Computed values

compound; symmetry; method; remark; highest optical phonon frequency at Γ [1/cm]
Se1 Te5 W3; Cm; rVV10; without LO-TO splitting; 243